First-principles data

amorphous InGaZnO4 (cooled at 3 K/ps), Ga atom (bonded to 5 O; 4.00 Å from the defect) at interstitial H (charge -1; as a hydroxyl; nearest metals Ga at 2.4 Å, Ga at 2.4 Å, In at 2.6 Å, In at 2.7 Å and In at 2.9 Å); LAK on r2SCAN geometries (remark: such values missed their lab check; a learned potential made the glass; metals trap two of the electrons, and in HSE06 such forms are almost never as stable as charge +1); ⁷¹Ga quadrupole coupling C_Q (eQV_zz/h) -19.6 MHz
α-cristobalite SiO2(101) with 4.9 single silanols per nm², band of the umbrella of CH3 bonded to O (mixed with the antisymmetric deformation of CH3 bonded to C; one mode per cell) at the reacting site after the step O-H* + Hf(MeCp)2Me(OMe) → O-Hf(MeCp)2(OMe)* + CH4, 1.6 nm² cell; rev-vdW-DF2 (remark: not checked against measurements; the product may have lower forms); surface-normal component of the infrared intensity per cell 0.1 km/mol